Computed values

At the r2SCAN level, substitutional Sc on the Ti site in Cu4RhTi (F-43m, No. 216) (1 in 4) shows an a of 6.724 Å, an average distance from the impurity site to the 16 nearest atoms of 2.847 Å and a change in average atomic volume of 1.379 %.